freestanding (001)-oriented tetragonal Hf0.5Zr0.5O2 (P42/nmc) thin film with a thickness of 6 cation layers, indexed on a 3.6 × 3.6 × 5.2 Å cell, Hf and Zr in alternate planes, at +1.5% biaxial strain, bare, held to its symmetry; PBEsol on r2SCAN+rVV10 geometries (remark: not checked against measurements; keeps its phase only while its symmetry is held); E_surf (mean of both faces, relative to the equally strained crystal): 1.40 J m⁻²; energy relative to the unstrained bulk monoclinic (P21/c) phase: 522.2 meV per cation; abs(E_vac(top face) − E_vac(bottom face)): 0.00 eV
low-density amorphous structure of InGaZnO4 at 4.75 grams per cubic centimetre, 24 Zn atoms, defect-free, quenched sample 2; r²SCAN (remark: not checked against measurements; a learned potential made the glass); standard deviation of per-atom Zn 1s binding-energy shifts in the initial-state approximation: 0.39 eV; most negative Zn 1s core-level binding-energy shift from the average (initial-state approximation): -0.67 eV; initial-state EB,max − ⟨EB⟩ for the Zn 1s level of these atoms: 0.91 eV